Simulation summary

r²SCAN+rVV10 predicts that pseudomorphic Mg on Hf(0001) (3 monolayers) (remark: the slab's magnetism may be an artefact) has a work function of 4.00 eV, a nearest-neighbour distance between first-layer atoms and substrate Hf atoms of 3.20 Å and an absolute Hirshfeld spin moment per atom of the top layer of 0.00 μB.

rev-vdW-DF2 predicts that an adlayer of OH on Si-terminated ZrSi2(021) (axes c < a < b) (0.92 nm² cell) (remark: the surface itself rearranges; lies above a mixture of thinner and denser layers in rev-vdW-DF2) has a surface work function at 10.9 adsorbates/nm² of 3.17 eV and a layer-averaged Bader charge of the adsorbates at a surface density of 10.9 nm⁻² of -0.82 e.

rev-vdW-DF2 predicts that an adlayer of CH3C on Si-terminated NiSi2(111) (1.15 nm² cell) (remark: the surface itself rearranges) has a surface work function at 4.3 adsorbates/nm² of 4.07 eV, a layer-averaged Bader charge of the adsorbates at a surface density of 4.3 nm⁻² of -1.45 e, a surface work function at 5.2 adsorbates/nm² of 4.00 eV, a layer-averaged Bader charge of the adsorbates at a surface density of 5.2 nm⁻² of -1.48 e, a surface work function at 6.1 adsorbates/nm² of 3.95 eV and a layer-averaged Bader charge of the adsorbates at a surface density of 6.1 nm⁻² of -1.51 e.

rev-vdW-DF2 gives an adlayer of TiCp on Si-terminated C54-TiSi2(111) (1.82 nm² cell) (remark: a forced packing, past saturation) a surface work function at 4.4 adsorbates/nm² of 3.72 eV and a layer-averaged Bader charge of the adsorbates at a surface density of 4.4 nm⁻² of 0.62 e.

r²SCAN gives a free-standing 1.7 nm diameter [100] nanowire of W (Im-3m) (45 atoms per repeat) (remark: this method missed its lab check on elements' work functions) a work function of 4.28 eV.

rev-vdW-DF2 gives an overlayer of CN on the N-terminated (10-11) surface of ε-TaN (1.12 nm² cell) a surface work function at 10.7 adsorbates/nm² of 7.70 eV and a layer-averaged Bader charge of the adsorbates at a surface density of 10.7 nm⁻² of -0.46 e.

rev-vdW-DF2 predicts that Al(CH3) overlayer on CoAl(110) with both Al and Co exposed (0.91 nm² cell) (remark: the program warned about an electronic state) has a surface work function at 5.5 adsorbates/nm² of 4.30 eV and a layer-averaged Bader charge of the adsorbates at a surface density of 5.5 nm⁻² of 0.93 e.

rev-vdW-DF2 predicts that an adlayer of CH2CHCHCH2 on Ir(211) (1.09 nm² cell) has a surface work function at 3.7 adsorbates/nm² of 4.06 eV and a layer-averaged Bader charge of the adsorbates at a surface density of 3.7 nm⁻² of -0.27 e.

r²SCAN+rVV10 predicts that a lone Nb atom on free-standing defective graphene with a two-atom vacancy (where it lands, in a periodic sheet of 70 atoms) has a φ on the metal-atom side of 4.06 eV.

rev-vdW-DF2 gives an adlayer of EtCp on Ni-terminated δ-Ni2Si(100) (axes b < a < c) (1.05 nm² cell) a surface work function at 3.8 adsorbates/nm² of 4.09 eV, a layer-averaged Bader charge of the adsorbates at a surface density of 3.8 nm⁻² of -0.37 e, a surface work function at 4.8 adsorbates/nm² of 4.07 eV and a layer-averaged Bader charge of the adsorbates at a surface density of 4.8 nm⁻² of -0.30 e.

rev-vdW-DF2 predicts that an adlayer of MoCp on Si-terminated hexagonal MoSi2(10-11) (1.07 nm² cell) (remark: the surface itself rearranges) has a surface work function at 4.7 adsorbates/nm² of 3.97 eV and a layer-averaged Bader charge of the adsorbates at a surface density of 4.7 nm⁻² of 0.15 e.

r²SCAN+rVV10 gives lone gold adatom on suspended monolayer graphene with a subnanometre pore of one missing C6 ring, its 6 rim atoms replaced by nitrogen (where it lands, in a periodic sheet of 66 atoms) a φ on the metal-atom side of 4.05 eV.

rev-vdW-DF2 gives a NH overlayer on the Si-terminated (011) face of IrSi (b < a < c axis setting) (1.57 nm² cell) (remark: the surface itself rearranges; at best metastable in rev-vdW-DF2; the thin slab's top layer has slid) a surface work function at 17.8 adsorbates/nm² of 5.22 eV and a layer-averaged Bader charge of the adsorbates at a surface density of 17.8 nm⁻² of -1.12 e.

GGA-PBEsol gives a freestanding (111) thin film (t = 0.8 nm) of cobalt (Fm-3m, #225) (4 atomic layers) (remark: this method missed its lab check on elements' work functions) a work function of 5.12 eV.

r²SCAN gives a freestanding (100) thin film (t = 3.04 nm) of metallic rhodium (Fm-3m, #225) (16 atomic layers) (remark: this method missed its lab check on elements' work functions) a work function of 5.09 eV.

rev-vdW-DF2 predicts that an adlayer of acac on Al-terminated RuAl(100) (1.61 nm² cell, acac: acetylacetonate) has a surface work function at 3.7 adsorbates/nm² of 2.38 eV, a layer-averaged Bader charge of the adsorbates at a surface density of 3.7 nm⁻² of -1.15 e, a surface work function at 5.0 adsorbates/nm² of 3.81 eV and a layer-averaged Bader charge of the adsorbates at a surface density of 5.0 nm⁻² of -1.03 e.

r²SCAN+rVV10 gives initially bare Al(111), after adsorbing 10.9 Br per nm² (0.83 nm² cell) (remark: a rebuilt layer, which a real surface needn't reach; this method missed its lab check on level shifts) a work function of 5.60 eV and a change in work function from the unmodified surface of 1.41 eV.

rev-vdW-DF2 gives an adlayer of tmm on Ru/Si-terminated CsCl-type RuSi(110) (0.97 nm² cell, tmm: trimethylenemethane) (remark: the surface itself rearranges; a forced packing, past saturation) a surface work function at 6.2 adsorbates/nm² of 4.41 eV and a layer-averaged Bader charge of the adsorbates at a surface density of 6.2 nm⁻² of -0.97 e.

r²SCAN+rVV10 predicts that single Ag atom on freestanding pristine monolayer TiS2 in the 1T phase (where it lands, in a periodic sheet of 48 atoms) has a φ on the metal-atom side of 5.16 eV.

PBEsol on rescaled r²SCAN geometries gives a free-standing 0.99 nm thick (001) film of Ru2Si (Pnma) (16 atomic layers, both faces Si-terminated and cut 0.24 Å above the next Ru layer) (remark: this method missed its lab check on elements' work functions) a work function of 4.58 eV.

r²SCAN predicts that an unsupported Ø 0.83 nm nanowire with [100] axial orientation, made of IrAl (Pm-3m, #221) (12 atoms per repeat, as Al6Ir6) (remark: this method missed its lab check on elements' work functions) has a work function of 4.49 eV.

RPBE//r²SCAN+rVV10 gives initially bare Cu(111), after adsorbing 4.6 N per nm² (0.66 nm² cell) (remark: a rebuilt layer, which a real surface needn't reach; r2SCAN+rVV10 missed its lab check on level shifts) a work function of 4.88 eV and a change in work function from the unmodified surface of 0.22 eV.

r²SCAN+rVV10 predicts that pseudomorphic Mg/ML-WSe2, where ML denotes a single layer of WSe2 (3 monolayers) has a work function of 3.53 eV, a nearest-neighbour distance between first-layer atoms and substrate Se atoms of 2.78 Å and an absolute Hirshfeld spin moment per atom of the top layer of 0.00 μB.

r²SCAN+rVV10 predicts that Ag grown pseudomorphically on Pd(111) (3 monolayers) (remark: the program warned about an electronic state; the slab's magnetism may be an artefact) has a work function of 4.69 eV, a nearest-neighbour distance between first-layer atoms and substrate Pd atoms of 2.82 Å, a mean Bader charge per first-layer atom of 0.06 e, an absolute Hirshfeld spin moment per atom of the top layer of 0.00 μB and a d-band center (εd) of the topmost layer relative to EF of -4.50 eV.